Q: What does r²SCAN give for AuCuLu10 (I4/mmm, No. 139) (remark: without LO-TO splitting)?
A: The highest Γ-point phonon frequency is 118 1/cm.